Computed values

| Compound | System | Method | Remark | Result |
|---|---|---|---|---|
| B1 PbS | Ar<sub>i</sub> defect | r2SCAN+rVV10 | - | Q<sub>Bader</sub>(Ar), q = 0 -0.09 e |
| antimonselite (Sb<sub>2</sub>Se<sub>3</sub>) | Ar<sub>i</sub> defect | r2SCAN+rVV10 | the guest may have taken a host atom's site | Q<sub>Bader</sub>(Ar), q = +2 -0.05 e |